Calculated properties

We ran r2SCAN+rVV10 on HgNpO2(TeO3)2 [C2/m] and found that its nearest neighbours (Np–O) is 1.78 Å, its nearest neighbours (Te–O) is 1.88 Å and its nearest neighbours (Hg–O) is 2.06 Å.
We ran r2SCAN on the Ba-Ga compound Ba6Ga5 [Immm] and found that its nearest neighbours (Ba–Ga) is 3.48 Å.
We ran r2SCAN on KBrO4 [Pnma] and found that its nearest neighbours (Br–O) is 1.62 Å and its nearest neighbours (K–O) is 2.77 Å.
We ran r2SCAN+rVV10 on NbSeS [P63mc] and found that its nearest neighbours (Nb–S) is 2.48 Å and its nearest neighbours (Nb–Se) is 2.61 Å.
When Cu2Mn2O7 [Fdd2] is calculated with r2SCAN+U, the nearest neighbours (Mn–O) is 1.65 Å and the nearest neighbours (Cu–O) is 1.88 Å.
We ran r2SCAN on the gallium neptunium oxide GaNpO [Pmmn] and found that its nearest neighbours (Np–O) is 2.35 Å and its nearest neighbours (Ga–Ga) is 2.58 Å.
When the lithium dysprosium tungsten oxide LiDyW2O8 [P2/c] is calculated with r2SCAN, the nearest neighbours (W–O) is 1.78 Å, the nearest neighbours (Li–O) is 2.07 Å and the nearest neighbours (Dy–O) is 2.21 Å.
We ran r2SCAN on the strontium platinum gold germanide Sr2Pt3AuGe4 [P-4m2] and found that its nearest neighbours (Pt–Ge) is 2.51 Å, its nearest neighbours (Au–Ge) is 2.60 Å and its nearest neighbours (Sr–Ge) is 3.33 Å.
We ran r2SCAN on the Ag-Zn-Ga compound Ag3Zn3Ga2 [C2/m] and found that its nearest neighbours (Zn–Ga) is 2.58 Å, its nearest neighbours (Ag–Ga) is 2.66 Å and its nearest neighbours (Ag–Zn) is 2.68 Å.
We ran r2SCAN on MnPd6Au5 [Cmmm] and found that its nearest neighbours (Pd–Au) is 2.75 Å and its nearest neighbours (Mn–Pd) is 2.77 Å.
We ran r2SCAN+U on the sodium uranium chloride Na5U2Cl12 [P-1] and found that its nearest neighbours (U–Cl) is 2.68 Å and its nearest neighbours (Na–Cl) is 2.70 Å.
We ran r2SCAN on Ca2Ag3In5 [Cmc21] and found that its nearest neighbours (Ag–In) is 2.79 Å and its nearest neighbours (Ca–Ag) is 3.11 Å.
We ran r2SCAN+rVV10 on C18H20N2Se2 [P-1] and found that its nearest neighbours (C–H) is 1.08 Å, its nearest neighbours (C–N) is 1.27 Å, its nearest neighbours (C–C) is 1.38 Å and its nearest neighbours (C–Se) is 1.90 Å.
We ran r2SCAN on the La-Ag-Au compound La2AgAu6 [P-3m1] and found that its nearest neighbours (Ag–Au) is 2.73 Å and its nearest neighbours (La–Au) is 3.22 Å.
We ran r2SCAN on the Y-Sc-Mg compound YSc3Mg2 [P4/mmm] and found that its nearest neighbours (Sc–Mg) is 3.11 Å and its nearest neighbours (Y–Sc) is 3.43 Å.
We ran r2SCAN+rVV10 on the europium indium arsenide EuInAs [P4/nmm] and found that its nearest neighbours (In–As) is 2.59 Å and its nearest neighbours (Eu–As) is 2.98 Å.
When SmTbO2Br2 [P4mm] is calculated with r2SCAN+rVV10, the nearest neighbours (Tb–O) is 2.24 Å, the nearest neighbours (Sm–O) is 2.28 Å, the nearest neighbours (Sm–Br) is 3.17 Å and the nearest neighbours (Tb–Br) is 3.19 Å.
We ran r2SCAN on LaFeIrGe2 [I-4m2] and found that its nearest neighbours (Fe–Ge) is 2.47 Å, its nearest neighbours (Ir–Ge) is 2.47 Å and its nearest neighbours (La–Ge) is 3.25 Å.
We ran r2SCAN+rVV10 on the strontium antimonide SrSb2 [Pnma] and found that its nearest neighbours (Sb–Sb) is 2.90 Å and its nearest neighbours (Sr–Sb) is 3.42 Å.
We ran r2SCAN on Zr2Pd2InSb [I-42d] and found that its nearest neighbours (Pd–Sb) is 2.73 Å, its nearest neighbours (Zr–Pd) is 2.74 Å and its nearest neighbours (Pd–In) is 2.78 Å.
We ran r2SCAN+rVV10 on Tl4PaU3S12 [Im-3m] and found that its nearest neighbours (U–S) is 2.58 Å, its nearest neighbours (Pa–S) is 2.60 Å and its nearest neighbours (Tl–S) is 3.66 Å.
When the tungsten beryllium boride W4BeB3 [Pmm2] is calculated with r2SCAN, the nearest neighbours (B–B) is 1.88 Å, the nearest neighbours (Be–B) is 1.92 Å, the nearest neighbours (W–B) is 2.34 Å and the nearest neighbours (W–Be) is 2.34 Å.
We ran r2SCAN on SrAg5In7 [Imm2] and found that its nearest neighbours (Ag–In) is 2.86 Å, its nearest neighbours (Ag–Ag) is 2.90 Å, its nearest neighbours (In–In) is 2.99 Å and its nearest neighbours (Sr–In) is 3.43 Å.
We ran r2SCAN on the Ti-Rh-Ir compound Ti4RhIr [P4/mmm] and found that its nearest neighbours (Ti–Ir) is 2.68 Å and its nearest neighbours (Ti–Rh) is 2.68 Å.